crystal & space group & case & method & remark & E_surf [J m-2] \\
\hline
BiVO4 (BVO) & P4/nbm, no. 125 & (100) slab, thickness t = 5.6 Å & PBE & doubtful: it includes the strain energy of another functional's geometry & 0.06 \\
B2 GaCo & Pm-3m & (110) surface, 16.3 Å film & PET-OMat-S (machine-learned potential) & - & 1.33 \\
zircon-type ScPO4 & I41/amd & (110) surface, 4.7 Å film & r²SCAN+rVV10 & doubtful: it includes the strain energy of another functional's geometry & 1.20 \\
ferroelectric lithium tantalate (11-20) surface & - & thickness t = 7.7 Å & PBE & doubtful: it includes the strain energy of another functional's geometry & 1.31 \\
Li2HfO3 & C2/m & (100) surface, 9.3 Å film & LDA & - & 0.72 \\
zincblende gallium(III) nitride (110) surface & - & thickness t = 6.4 Å & PBE & doubtful: it includes the strain energy of another functional's geometry & 1.88 \\
CuNi (110) surface & C2/m, no. 12 & thickness t = 4.8 Å & MEAM (force field) & - & 1.75 \\
SrInAl2Sb & P3m1 & (11-20) surface, 4.5 Å film & PET-OMAD-S (machine-learned potential) & - & 0.53 \\